Computed values

low-density non-crystalline InGaZnO4 (mass density 5.24 g/cm³), O atom (bonded to 3 In and 1 Zn at 1.93 to 2.45 Å), quenched structure 1, no defects by r2SCAN with semicore states (remark: such values missed their lab check; a learned potential made the glass) → nuclear quadrupole coupling constant C_Q of ¹⁷O 3.66 MHz